With DFT-r2SCAN, we obtain for a zinc atom occupying a copper lattice site in cuprite cuprous oxide (charge -1, atom: Cu with 2 O at 1.89 Å and 1 Zn at 2.48 Å, 2.5 Å from the defect) a QTAIM atomic charge of Cu in the ground state of 0.50 e and a Cu Bader charge variation ΔQ with respect to the perfect lattice of -0.05 e.